Computed values

Hf1 Sb2 Sc1 in R3̄m, rhombohedral | r2SCAN meta-GGA | free-carrier plasma frequency: 4.34 eV | RMS Fermi velocity: 5.96 ×10⁵ m/s | ρ0λ product: 16.4 ×10⁻¹⁶ Ω m² | minimum plasma energy ħω_p: 4.00 eV | maximum plasma frequency: 4.50 eV | ρ × λ (best axis): 15.2 ×10⁻¹⁶ Ω m²
Au1 Cu1 Hf1 in P4/mmm, tetragonal | r2SCAN meta-GGA | free-carrier plasma frequency: 3.14 eV | RMS Fermi velocity: 4.53 ×10⁵ m/s | ρ0λ product: 24.7 ×10⁻¹⁶ Ω m² | minimum plasma energy ħω_p: 2.46 eV | maximum plasma frequency: 3.43 eV | ρ × λ (best axis): 20.9 ×10⁻¹⁶ Ω m²
Ca2 Mn1 Pt2 in Immm, orthorhombic | r2SCAN meta-GGA | free-carrier plasma frequency: 3.21 eV | RMS Fermi velocity: 4.21 ×10⁵ m/s | ρ0λ product: 22.4 ×10⁻¹⁶ Ω m² | minimum plasma energy ħω_p: 2.77 eV | maximum plasma frequency: 3.95 eV | ρ × λ (best axis): 17.2 ×10⁻¹⁶ Ω m²
Au6 In1 Pd5 in Cmmm, orthorhombic | r2SCAN meta-GGA | free-carrier plasma frequency: 5.63 eV | RMS Fermi velocity: 7.35 ×10⁵ m/s | ρ0λ product: 12.4 ×10⁻¹⁶ Ω m² | minimum plasma energy ħω_p: 5.62 eV | maximum plasma frequency: 5.65 eV | ρ × λ (best axis): 12.0 ×10⁻¹⁶ Ω m²